First-principles data

Task: estimate the DFT (r2SCAN) result for Nb₃Mo₃Si₂ (R32, no. 155).
Answer: average Bader volume per Nb atom 14.1 Å3, average Bader volume per Mo atom 16.2 Å3 and average Bader volume per Si atom 16.4 Å3

As measured, La (P63/mmc) has a longitudinal speed of sound of 2.8 km/s and a Debye temperature of 145 K (calorimetric, limit T to 0 K). As measured, La (α, P63/mmc) has a transverse speed of sound of 1540 m/s, or 1.54 km/s.
Q: What does DFT (r2SCAN) give for La (R3̄m, no. 166) (remark: metallic, and in good metals electrons carry most of the heat)?
A: The B/G ratio is 1.69, the longitudinal elastic wave velocity (vl) is 2.64 km s⁻¹, the transverse acoustic velocity is 1.52 km s⁻¹, the average sound velocity is 1.68 km s⁻¹, the Debye temperature TD is 150 K and the glass limit of κ_lat is 0.28 W/m·K.

Q: What does r²SCAN+rVV10 give for AgSeO4 (P21/c)?
A: The nearest-neighbour Se–O distance is 1.63 Å and the nearest-neighbour Ag–O distance is 2.11 Å.

Task: estimate the DFT (r2SCAN) result for Pd₃Ag₃Au₂ (Immm, no. 71).
Answer: shear modulus 42.3 GPa, E 116 GPa, Poisson ratio 0.37, D_calc 13.1 g/cm3, inverse volume compressibility 143 GPa and universal anisotropy 1.1

Q: What does DFT (r2SCAN) give for LaYZn₂As₂O₂ (P4mm, no. 99)?
A: The zinc electric field gradient (Vzz) is 0.91 ×10²¹ V/m², the electric field gradient asymmetry η at the zinc nucleus is 0.81, the Zn quadrupolar coupling constant CQ (absolute value) is 2.67 MHz, the highest nuclear quadrupole resonance frequency of zinc is 0.729 MHz, the oxygen electric field gradient (Vzz) is -1.20 ×10²¹ V/m² and the electric field gradient asymmetry η at the oxygen nucleus is 0.18.

Q: What does DFT (r2SCAN) give for AgGaSiO₄ (I4̄, no. 82)?
A: The B/G ratio is 3.06, the longitudinal elastic wave velocity (vl) is 5.22 km s⁻¹, the transverse acoustic velocity is 2.49 km s⁻¹, the average sound velocity is 2.80 km s⁻¹, the Debye temperature TD is 346 K and the glass limit of κ_lat is 0.98 W/m·K.

Q: What does r²SCAN+rVV10 give for C12H16CuN4O4 (P21/c)?
A: The E above hull is 186 meV/atom, the E_coh per atom is 4.74 eV atom⁻¹ and the D_calc is 1.68 g/cm3.

Task: estimate the r²SCAN+rVV10 result for CaBi2Se4 (Cmcm).
Answer: E above hull 63 meV/atom, E_coh per atom 3.51 eV atom⁻¹, D_calc 6.53 g/cm3 and DFT+SOC formation energy -0.835 eV atom⁻¹

Q: What does DFT (r2SCAN) give for Li4GdOsO6 (C2)?
A: The nearest-neighbour Li–O distance is 1.98 Å, the nearest-neighbour Os–O distance is 1.98 Å and the nearest-neighbour Gd–O distance is 2.26 Å.

Q: What does DFT (r2SCAN) give for SrPdGa (P2₁/c, no. 14)?
A: The hyperbolic bandwidth is 0.00 eV and the ⟨ε2^inter⟩ (800–2500 nm) is 38.

Task: estimate the r²SCAN+rVV10 result for Ca₄Pt₃Bi₈ (P4̄m2, no. 115).
Answer: optical absorption per unit volume of a small spherical particle in water between 400 and 700 nm 29 μm²/μm³ and optical absorption per unit volume of a small spherical particle in water between 700 and 1350 nm 3.8 μm²/μm³

Q: What does DFT (r2SCAN) give for TiCuZn₁₁ (C2/m, no. 12)?
A: The average Bader volume per Ti atom is 13.2 Å3, the average Bader volume per Cu atom is 13.1 Å3 and the average Bader volume per Zn atom is 14.3 Å3.

Task: estimate the r²SCAN+U result for Sr₁₁LaFe₆Mo₆O₃₆ (P1, no. 1).
Answer: E above hull 5 meV/atom and D_calc 5.78 g/cm3

Q: What does DFT (r2SCAN) give for Ti₆Rh₅Pd (Immm, no. 71)?
A: The 3d orbital population per Ti atom (occupied states) is 2.8, the occupied Ti 3d band centre relative to EF is -2.37 eV, the 4d orbital population per Rh atom (occupied states) is 8.3, the occupied Rh 4d band centre relative to EF is -3.33 eV, the 4d orbital population per Pd atom (occupied states) is 9.2 and the occupied Pd 4d band centre relative to EF is -4.08 eV.

Task: estimate the DFT (r2SCAN) result for CaRhPtGe₂ (I4̄m2, no. 119).
Answer: mean Bader charge on calcium atoms 1.43 e, mean Bader charge on rhodium atoms -0.50 e, mean Bader charge on platinum atoms -0.95 e and mean Bader charge on germanium atoms 0.01 e

Q: What does r²SCAN+rVV10 give for CuInGa₄Te₈ (P4̄2m, no. 111)?
A: The elastic constant C11 is 56.9 GPa, the elastic constant C12 is 34.9 GPa, the elastic constant C13 is 25.9 GPa, the elastic constant C33 is 53.3 GPa, the elastic constant C44 is 25.5 GPa and the elastic constant C66 is 34.9 GPa.